Simulation summary

* K2Li2ZrSe4 (space group C2/m): r²SCAN+D3(BJ)-ATM volume per atom 24 A^3/atom
* monoclinic PtSnS3Se (space group C2/m): DFT (r2SCAN) volume per atom 23 A^3/atom
* orthorhombic Ta2HfC3 (space group Immm): SevenNet-0 (machine-learned potential) volume per atom 12 A^3/atom
* rhombohedral AlSe (aluminum monoselenide) (space group R-3m): DFT-LDA volume per atom 24 A^3/atom